First-principles data

PtMn<sub>2</sub>Ta [No. 123] by r2SCAN meta-GGA => electrons per atom (filled shells, Ta 5d) 4.1, band centre from the Fermi level (filled shells, Ta 5d) -2.86 eV, electrons per atom (filled shells, Mn 3d) 5.7, band centre from the Fermi level (filled shells, Mn 3d) -2.68 eV, electrons per atom (filled shells, Pt 5d) 8.9, band centre from the Fermi level (filled shells, Pt 5d) -4.25 eV
Li<sub>2</sub>KAsBr<sub>6</sub> [No. 148] by r2SCAN+rVV10 => electrons per atom (filled shells, K 3p) 6.0, band centre from the valence band top (filled shells, K 3p) -12.41 eV, electrons per atom (filled shells, As 4s) 2.0, band centre from the valence band top (filled shells, As 4s) -9.19 eV, electrons per atom (filled shells, As 4p) 2.4, electrons per atom (filled shells, Br 4p) 5.5
C<sub>26</sub>H<sub>18</sub>Br<sub>2</sub>Cl<sub>2</sub>CuN<sub>4</sub>O<sub>6</sub>S<sub>2</sub> [No. 2] by r2SCAN+rVV10 => electrons per atom (filled shells, N 2p) 3.5, band centre from the valence band top (filled shells, N 2p) -5.81 eV, electrons per atom (filled shells, H 1s) 0.7, band centre from the valence band top (filled shells, H 1s) -6.58 eV, electrons per atom (filled shells, Cu 3d) 9.3, band centre from the valence band top (filled shells, Cu 3d) -2.74 eV
ScRbSiSe<sub>4</sub> [No. 11] by r2SCAN+rVV10 => electrons per atom (filled shells, Rb 4p) 6.0, band centre from the valence band top (filled shells, Rb 4p) -10.89 eV, electrons per atom (filled shells, Sc 3d) 1.5, electrons per atom (filled shells, Si 3p) 2.3, electrons per atom (filled shells, Se 4p) 4.7, band centre from the valence band top (filled shells, Se 4p) -2.33 eV
Co<sub>5</sub>FeSc<sub>6</sub> [No. 71] by r2SCAN meta-GGA => electrons per atom (filled shells, Sc 3d) 2.0, band centre from the Fermi level (filled shells, Sc 3d) -1.77 eV, electrons per atom (filled shells, Fe 3d) 6.8, band centre from the Fermi level (filled shells, Fe 3d) -1.97 eV, electrons per atom (filled shells, Co 3d) 7.9, band centre from the Fermi level (filled shells, Co 3d) -1.79 eV
Sc3RuZn2 [Cmmm] by r2SCAN meta-GGA => electrons per atom (filled shells, Sc 3d) 2.0, band centre from the Fermi level (filled shells, Sc 3d) -1.77 eV, electrons per atom (filled shells, Ru 4d) 7.6, band centre from the Fermi level (filled shells, Ru 4d) -2.11 eV, electrons per atom (filled shells, Zn 3d) 9.9, band centre from the Fermi level (filled shells, Zn 3d) -7.27 eV
Ca2Cu2ThS5 [C2/m] by r2SCAN meta-GGA => electrons per atom (filled shells, Cu 3d) 9.7, band centre from the valence band top (filled shells, Cu 3d) -1.98 eV, electrons per atom (filled shells, Th 6d) 2.4, electrons per atom (filled shells, Th 5f) 0.7, band centre from the valence band top (filled shells, Th 5f) -1.99 eV, electrons per atom (filled shells, S 3p) 5.0
CeCr<sub>3</sub>B<sub>4</sub>O<sub>12</sub> [No. 155] by r2SCAN+U => electrons per atom (filled shells, B 2p) 1.0, band centre from the valence band top (filled shells, B 2p) -6.97 eV, electrons per atom (filled shells, O 2p) 4.9, band centre from the valence band top (filled shells, O 2p) -5.33 eV
AsPO5 [P212121] by r2SCAN meta-GGA => electrons per atom (filled shells, As 4s) 0.6, band centre from the valence band top (filled shells, As 4s) -11.09 eV, electrons per atom (filled shells, As 4p) 1.2, band centre from the valence band top (filled shells, As 4p) -7.20 eV, electrons per atom (filled shells, P 3p) 1.1, band centre from the valence band top (filled shells, P 3p) -5.88 eV
FeWNb<sub>6</sub> [No. 139] by r2SCAN meta-GGA => electrons per atom (filled shells, Nb 4d) 4.3, band centre from the Fermi level (filled shells, Nb 4d) -1.89 eV, electrons per atom (filled shells, W 5d) 5.0, band centre from the Fermi level (filled shells, W 5d) -2.05 eV, electrons per atom (filled shells, Fe 3d) 6.7, band centre from the Fermi level (filled shells, Fe 3d) -2.12 eV
LaYCuAg [P4mm] by r2SCAN meta-GGA => electrons per atom (filled shells, La 5d) 2.4, band centre from the Fermi level (filled shells, La 5d) -1.67 eV, electrons per atom (filled shells, La 4f) 0.2, band centre from the Fermi level (filled shells, La 4f) -1.28 eV, electrons per atom (filled shells, Y 4d) 2.2, band centre from the Fermi level (filled shells, Y 4d) -1.92 eV
Ga<sub>3</sub>Mg<sub>5</sub>Sr<sub>2</sub> [No. 36] by r2SCAN meta-GGA => electrons per atom (filled shells, Ga 4s) 1.7, band centre from the Fermi level (filled shells, Ga 4s) -6.03 eV, electrons per atom (filled shells, Ga 4p) 3.7, band centre from the Fermi level (filled shells, Ga 4p) -1.61 eV